RbCaIrH6 [F-43m] by r2SCAN => average Bader volume of Rb 22.4 Å^3, average Bader volume of Ca 15.5 Å^3, average Bader volume of Ir 19.7 Å^3, average Bader volume of H 9.7 Å^3
Tl2CdSnTe4 [I-42m] by r2SCAN+rVV10 => average Bader volume of Tl 29.5 Å^3, average Bader volume of Cd 22.1 Å^3, average Bader volume of Sn 23.5 Å^3, average Bader volume of Te 39.2 Å^3